1. Hf1 Mg1 Si1 in P6_3/mmc: PET-MAD-S 1.6 (machine-learned potential) (remark: without LO-TO splitting) top zone-centre optical mode 390 cm^-1
2. C2 Ir5 Mg2 V1 in P4/mbm: DFT (PBE) formation energy from the elements 0.0 eV per atom
3. NaCdP in P63mc: DFT (PBEsol) (remark: doubtful: the gap is so narrow that the bands may be inverted) average electron effective mass 0.04 m_e
4. Ge2Ga2Se5 in P-3m1, at 6 GPa: rev-vdW-DF2 DOS within ~0.2 eV of E_F 0.189 states/eV per atom